Formula, Case, Method, Ionization potential [eV]
SnHfSSe₃, free-standing 2D crystal, r²SCAN, 6.3